Ti2Al3 (space group R-3m, #166) by EAM (force field) -> elastic stiffness c44 13.53 GPa, Poisson's ratio νH in the Hill approximation 0.346, aggregate compressional wave velocity VP 4.966 km/s, transverse elastic wave velocity in the polycrystal 2.410 km/s, Debye temperature from elastic constants 311.2 K
LiLaMo2O8 (space group I-4, #82) by DFT-PBEsol -> cell volume per atom 13.1 Å3/atom
SnPtSe2S2, sheet by DFT-PBEsol (remark: without LO-TO splitting) -> highest-frequency Γ mode without LO–TO splitting 327 cm-1
CrTi4NbN6 (space group P-3m1, #164) by DFT-PBEsol -> formation energy per atom -1.60 eV/atom
NbWCN (space group Pmm2, #25), +2.25% shear strain between [010] and [001] by DFT-PBE -> average distance from each atom to its closest neighbor 2.194 Å, shortest Nb–X distance (X in the first shell) 2.238 Å, maximum distance from Nb to its first-shell neighbors 2.260 Å
Be3CdS3Se (space group R3m, #160) by DFT-PBEsol -> elastic stiffness c13 42.64 GPa, elastic stiffness c33 188.1 GPa, elastic stiffness c44 32.11 GPa, Poisson's ratio νH in the Hill approximation 0.278, aggregate compressional wave velocity VP 5.887 km/s, transverse elastic wave velocity in the polycrystal 3.267 km/s
ScAlN2 (space group Pna2_1, #33) by optB86b-vdW (remark: doubtful: it includes the strain energy of another functional's geometry) -> formation energy per atom -1.69 eV/atom
Pt2Ag2AlAs (space group P4mm) by DFT-PBEsol -> mean density of states in a window of roughly ±0.2 eV centred on EF 0.546 states/eV per atom
Sn3GeSSe7, two-dimensional structure by DFT-PBE (remark: doubtful) -> electron effective mass 0.36 mₑ
Ca4SnPbO8 (space group P2/m, #10), -3% biaxial strain in the (100) plane, other dimensions held by DFT-r2SCAN (remark: doubtful) -> hole eff. mass (directional harmonic avg.) 1.894 mₑ
Al4PAs3 (space group Amm2, #38), +0.75% biaxial strain in the (001) plane by DFT-HSE06 -> calculated lowest direct band-gap energy E_dir 2.068 eV
CuAu-type NaBi, at 0.5 GPa by DFT-r2SCAN -> mean density of states in a window of roughly ±0.2 eV centred on EF 0.333 states/eV per atom, average band velocity magnitude at EF 11.54 10⁵ m/s
Sn2GePb (space group P3m1, #156) by MS2 -> mean density of states in a window of roughly ±0.2 eV centred on EF 0.213 states/eV per atom, average band velocity magnitude at EF 4.109 10⁵ m/s
MgGeN2 (space group R-3m, #166) by PET-OMat-S (machine-learned potential) (remark: without LO-TO splitting) -> highest-frequency Γ mode without LO–TO splitting 670 cm-1
WReS2Se2 (space group P-6m2, #187), at 2 GPa by SCAN (remark: doubtful) -> N(EF) 0.336 states/eV per atom
WMoO6 (space group I4/mmm), at 5 GPa by DFT (LDA) -> cell volume per atom 13.2 Å3/atom